Calculated properties

| Compound | Space group | Case | Theory | Remark | Surface energy σ [J/m²] |
|---|---|---|---|---|---|
| ordered ZnSe0.25S0.75 (210) | P-43m | - | r2SCAN | - | 0.87 |
| LiZn2AlS4 (100) | I-4 | - | r2SCAN | - | 0.94 |
| Bi2Mo3Te3 | P21/m | (100) surface | r2SCAN+rVV10 | - | 0.20 |
| Ti3Sn | Cmcm | (010) surface | r2SCAN | - | 1.49 |
| ordered Ga0.5Al0.5P (100) | Cm | - | r2SCAN | may be polar | 0.91 |
| Pd3CuZn5 (110) | C2/m | alt. termination | r2SCAN | - | 1.24 |
| Sc5C2S3 | R-3m | (10-17) surface | r2SCAN | - | 1.18 |
| InTe | P63/mmc | (10-11) surface | r2SCAN+rVV10 | - | 0.41 |
| discandium trisulfide (Sc2S3) | C2/m | (10-1) surface | r2SCAN | - | 0.41 |
| ordered ZnZr0.75Ti0.25N2 (01-11) | P3m1 | - | r2SCAN | - | 1.39 |
| CdBe2Te3 (100) | P42/mnm | - | r2SCAN+rVV10 | - | 0.32 |
| TaNb6Al (001) | I4/mmm | - | r2SCAN | - | 2.43 |
| Nb3CuB3 | Cmcm | (001) surface | r2SCAN | - | 2.85 |
| ordered RuIn0.5Ga2Al0.5 (111) | Pnnm | - | r2SCAN | - | 1.32 |
| VCr2MnAl (20-25) | R3m | - | r2SCAN | may be polar | 2.21 |
| ordered IrSb2.5As0.5 (001) | C2/m | - | r2SCAN | - | 1.00 |
| Fe4CoAlSi4 (0001) | R3m | - | r2SCAN | - | 1.83 |
| LiPd2Ga (101) | I4/mmm | - | r2SCAN | - | 1.27 |
| Si4C4O (11-20) | P-3m1 | - | r2SCAN | - | 2.86 |
| sinoite (disilicon dinitride oxide) | - | (221) surface | r2SCAN+rVV10 | may be polar | 2.77 |
| Hf3TaN4 | Pm-3m | (310) surface | r2SCAN | - | 2.00 |
| mercury(I) tungstate (Hg2WO4) | P21/c | (102) surface | r2SCAN | - | 0.19 |
| Sr3Fe2O5Cl2 | I4/mmm | (001) surface | r2SCAN+U | - | 0.12 |
| ScGa2Al (221) | P4/mmm | - | r2SCAN | - | 1.18 |